Calculated properties

1. BaCaGe (space group Pnma, orthorhombic): DFT (r2SCAN) volume 33 A^3/atom